Computed values

Calculations on CaGd2Te4 (I-42d) (temperature: 300) with DFT-r2SCAN yield a 4ph scattering rate Γ_4ph normalised by the total rate for heat-carrying modes at 300 K (BTE with r2SCAN force constants) of 17.3 % and a MFP below which phonons contribute 50% of κ_lat at 300 K (r²SCAN, BTE) of 1.6 nm.
Calculations on triclinic WYN2 (P-1, #2) (temperature: 300, grain: 20) with DFT-r2SCAN yield a 4ph scattering rate Γ_4ph normalised by the total rate for heat-carrying modes at 300 K (BTE with r2SCAN force constants) of 3.9 % and a MFP below which phonons contribute 50% of κ_lat at 300 K (r²SCAN, BTE) of 40.9 nm.